Computed values

We ran B3LYP-D4/C-PCM on TS2 for Zr–O cleavage in Zr(OH)$_3$-OZr(OH)$_3$ (ZrO$_2$ cluster model) by F⁻ in water (no further explicit waters, etchant at 1 mol/L, a path on which the metal first binds the new group; at this point: Zr-O breaks) and found that its Zr-O distance (bond to the leaving group) is 3.109 Å and its magnitude of the imaginary frequency is 102 cm-1. When the second intermediate in the aqueous cleavage of the Zr-O bond of Zr(OSiH3)2(OH)-OSiH3 (a cluster model of a silicate of Zr) by HCl (3 further explicit waters, etchant at 1 mol/L, its parts already together, a path on which the metal first binds the new group; at this point: with the bond whole and a new group other than water on the metal) is calculated with B3LYP-D4/C-PCM, the Zr-O distance (bond to the leaving group) is 2.313 Å, the Zr-Cl distance (new bond) is 2.569 Å and the angle between the new bond and the bond to the leaving group is 81 degrees.